The point defect Au_Cu in CuAg2Co (Cm, #8) (1/9 substitution) was studied in BEEF-vdW, where its density of states within about 0.4 eV of the Fermi level equals 0.675 states/eV per atom, its spin polarisation near the Fermi level equals -58.99 %, its net spin moment of the cell equals 15.07 μB and its largest spin moment on one atom equals 1.764 μB.
Within LDA, Sn4Ti6Zr (R-3m, #166) is found to have a density of states within about 0.4 eV of the Fermi level of 1.089 states/eV per atom.
The point defect Zn_Cu in Al3Cu2La3 (P21/m, #11) (1/8 substitution) was studied in HSE06, where its density of states within about 0.4 eV of the Fermi level equals 0.569 states/eV per atom.
The point defect Cu_Co (site 3 of 5) in NiPt2Co5 (R3m, #160) (20% Cu doping) was studied in PBEsol, where its density of states within about 0.4 eV of the Fermi level equals 1.117 states/eV per atom, its spin polarisation near the Fermi level equals -59.48 %, its net spin moment of the cell equals 7.966 μB and its largest spin moment on one atom equals 1.810 μB.
Within PBEsol, La2Cu3AuAs4 (C222) is found to have a density of states within about 0.4 eV of the Fermi level of 0.241 states/eV per atom.
The point defect Ga_Sn (4-fold site) in Sn3AlCu4La2 (C222, #21) (1/9 substitution) was studied in r²SCAN, where its density of states within about 0.4 eV of the Fermi level equals 0.390 states/eV per atom.
Within PBEsol, In5PdY3 (P-62m, #189) is found to have a density of states within about 0.4 eV of the Fermi level of 0.346 states/eV per atom.
Within HSE06, TaFeSi (Pnma) is found to have a density of states within about 0.4 eV of the Fermi level of 0.445 states/eV per atom.